Formula; Symmetry; Theory; Result
hexagonal Zr6VGa2; P-62m; r²SCAN; "average Bader volume per Zr atom 18.4 Å^3; average Bader volume per V atom 24.1 Å^3; average Bader volume per Ga atom 26.2 Å^3"
orthorhombic Zr8Co3Au; C222; r²SCAN; "average Bader volume per Zr atom 18.3 Å^3; average Bader volume per Co atom 19.4 Å^3; average Bader volume per Au atom 25.5 Å^3"
monoclinic Hf2TiNi2Pt2As4; Pm; r²SCAN; "average Bader volume per Hf atom 13.0 Å^3; average Bader volume per Ti atom 10.4 Å^3; average Bader volume per Ni atom 12.4 Å^3; average Bader volume per Pt atom 20.9 Å^3; average Bader volume per As atom 19.6 Å^3"
Er10Mn13C18; I-43m; r²SCAN; "average Bader volume per Er atom 13.6 Å^3; average Bader volume per Mn atom 11.2 Å^3; average Bader volume per C atom 12.7 Å^3"
La4Sn2C; I4/mmm; r²SCAN; "average Bader volume per La atom 25.5 Å^3; average Bader volume per Sn atom 51.0 Å^3; average Bader volume per C atom 18.1 Å^3"
orthorhombic Ag3CrF8; C222; r2SCAN+U; "average Bader volume per Ag atom 18.4 Å^3; average Bader volume per Cr atom 7.2 Å^3; average Bader volume per F atom 15.0 Å^3"
Gd2(CO3)3; I213; r²SCAN; "average Bader volume per Gd atom 14.5 Å^3; average Bader volume per C atom 3.3 Å^3; average Bader volume per O atom 15.3 Å^3"
orthorhombic Ra5Po4S; Immm; r2SCAN+rVV10; "average Bader volume per Ra atom 35.2 Å^3; average Bader volume per Po atom 61.4 Å^3; average Bader volume per S atom 45.1 Å^3"
monoclinic C9H4Ag2N2O3; C2/c; r2SCAN+rVV10; "average Bader volume per Ag atom 19.1 Å^3; average Bader volume per C atom 11.2 Å^3; average Bader volume per O atom 15.6 Å^3; average Bader volume per N atom 13.5 Å^3; average Bader volume per H atom 6.1 Å^3"
cubic TaMnRuGa; F-43m; r²SCAN; "average Bader volume per Ta atom 14.4 Å^3; average Bader volume per Mn atom 12.0 Å^3; average Bader volume per Ru atom 18.5 Å^3; average Bader volume per Ga atom 13.5 Å^3"
tetragonal Hf2MnB2; P4/mbm; r²SCAN; "average Bader volume per Hf atom 12.1 Å^3; average Bader volume per Mn atom 13.8 Å^3; average Bader volume per B atom 11.7 Å^3"
triclinic Mn5Fe5C4; P1; r²SCAN; "average Bader volume per Mn atom 9.6 Å^3; average Bader volume per Fe atom 10.3 Å^3; average Bader volume per C atom 9.4 Å^3"
trigonal LiTlAl2Br8; P-3; r2SCAN+rVV10; "average Bader volume per Li atom 3.9 Å^3; average Bader volume per Tl atom 34.4 Å^3; average Bader volume per Al atom 5.3 Å^3; average Bader volume per Br atom 37.8 Å^3"
tetragonal Ta8Ir; I4/mmm; r²SCAN; "average Bader volume per Ta atom 16.9 Å^3; average Bader volume per Ir atom 22.0 Å^3"
cubic Rb2NaYbBr6; Fm-3m; r2SCAN+rVV10; "average Bader volume per Rb atom 32.4 Å^3; average Bader volume per Na atom 8.6 Å^3; average Bader volume per Yb atom 14.2 Å^3; average Bader volume per Br atom 41.8 Å^3"
tetragonal Sc2TaGe2; P4/mbm; r²SCAN; "average Bader volume per Sc atom 11.2 Å^3; average Bader volume per Ta atom 23.2 Å^3; average Bader volume per Ge atom 23.6 Å^3"
monoclinic FrAsH; C2/m; r2SCAN+rVV10; "average Bader volume per Fr atom 42.3 Å^3; average Bader volume per As atom 34.7 Å^3; average Bader volume per H atom 10.3 Å^3"
Sb2XeF16; P-1; r2SCAN+rVV10; "average Bader volume per Sb atom 8.3 Å^3; average Bader volume per Xe atom 11.3 Å^3; average Bader volume per F atom 14.9 Å^3"
monoclinic ScMoO2; C2/c; r2SCAN+U; "average Bader volume per Sc atom 8.3 Å^3; average Bader volume per Mo atom 21.4 Å^3; average Bader volume per O atom 13.1 Å^3"
orthorhombic La3CuAg3; Imm2; r²SCAN; "average Bader volume per La atom 26.4 Å^3; average Bader volume per Cu atom 20.5 Å^3; average Bader volume per Ag atom 28.0 Å^3"
hexagonal ordered Cr2Ge0.5Si0.5C; P-6m2; r²SCAN; "average Bader volume per Cr atom 9.1 Å^3; average Bader volume per Ge atom 17.8 Å^3; average Bader volume per Si atom 16.2 Å^3; average Bader volume per C atom 10.0 Å^3"
Ba3BP3O12; Ibca; r²SCAN; "average Bader volume per Ba atom 25.1 Å^3; average Bader volume per B atom 1.1 Å^3; average Bader volume per P atom 2.9 Å^3; average Bader volume per O atom 16.4 Å^3"
MgZrPtCu; F-43m; r²SCAN; "average Bader volume per Mg atom 5.5 Å^3; average Bader volume per Zr atom 13.7 Å^3; average Bader volume per Pt atom 29.1 Å^3; average Bader volume per Cu atom 18.5 Å^3"
triclinic copper(II) metavanadate; P-1; r²SCAN; "average Bader volume per Cu atom 9.8 Å^3; average Bader volume per V atom 7.1 Å^3; average Bader volume per O atom 14.4 Å^3"
orthorhombic La2Rh2Ir3B4; Fmmm; r²SCAN; "average Bader volume per La atom 19.3 Å^3; average Bader volume per Rh atom 16.1 Å^3; average Bader volume per Ir atom 18.0 Å^3; average Bader volume per B atom 8.3 Å^3"
hexagonal Sr2LaSi6; P6/mmm; r²SCAN; "average Bader volume per Sr atom 18.8 Å^3; average Bader volume per La atom 23.7 Å^3; average Bader volume per Si atom 23.4 Å^3"
trigonal ordered Rb0.5K0.5PbSb; P3m1; r2SCAN+rVV10; "average Bader volume per Rb atom 31.3 Å^3; average Bader volume per K atom 23.5 Å^3; average Bader volume per Pb atom 42.2 Å^3; average Bader volume per Sb atom 45.8 Å^3"
tetragonal Al2SnTe; I-42d; r2SCAN+rVV10; "average Bader volume per Al atom 12.3 Å^3; average Bader volume per Sn atom 47.9 Å^3; average Bader volume per Te atom 47.6 Å^3"
tetragonal ScZrPdIn; P4mm; r²SCAN; "average Bader volume per Sc atom 11.7 Å^3; average Bader volume per Zr atom 17.1 Å^3; average Bader volume per Pd atom 24.0 Å^3; average Bader volume per In atom 27.9 Å^3"
C16H14I2N2; P21/c; r2SCAN+rVV10; "average Bader volume per C atom 10.2 Å^3; average Bader volume per H atom 6.8 Å^3; average Bader volume per N atom 14.8 Å^3; average Bader volume per I atom 45.5 Å^3"
triclinic Sr13Ca2; P-1; r²SCAN; "average Bader volume per Sr atom 51.3 Å^3; average Bader volume per Ca atom 76.9 Å^3"
trigonal Sr3Al2HfO8; P-3m1; r²SCAN; "average Bader volume per Sr atom 16.9 Å^3; average Bader volume per Al atom 3.5 Å^3; average Bader volume per Hf atom 9.5 Å^3; average Bader volume per O atom 15.8 Å^3"